Calculated properties

We ran full matrix elements in PBEsol, on HSE06's bands on RbTlO2 (R-3m) (carriers: electrons) and found that its electron mobility calculated with full electron–phonon matrix elements is 180 cm2/V·s.

We ran full matrix elements in PBEsol, on HSE06's bands on kotoite-type Mg3(BO3)2 (carriers: electrons) and found that its electron mobility calculated with full electron–phonon matrix elements is 120 cm2/V·s.

When rhombohedral TlSmS2 (R-3m, No. 166) (carriers: both) is calculated with full matrix elements in PBEsol, on HSE06's bands, the electron mobility calculated with full electron–phonon matrix elements is 12 cm2/V·s and the mobility of holes computed using the full matrix elements is 92 cm2/V·s.

When tetragonal RbTlS2 (I4/mcm, No. 140) (carriers: electrons) is calculated with full matrix elements in PBEsol, on HSE06's bands, the electron mobility calculated with full electron–phonon matrix elements is 100 cm2/V·s.